{"formula": "Cu diffusion along the Σ3(112)[1-10] symmetric tilt GB in fcc Al", "xc": "DFT (r2SCAN)", "remark": "this method missed its lab check", "E_m of the Cu–vacancy complex on Al sites, ∥ [11-1] [eV]": 1.04, "Cu interstitial/interstitialcy migration energy, [1-10] direction [eV]": 0.76, "Cu interstitial/interstitialcy migration energy, [11-1] direction [eV]": 1.46}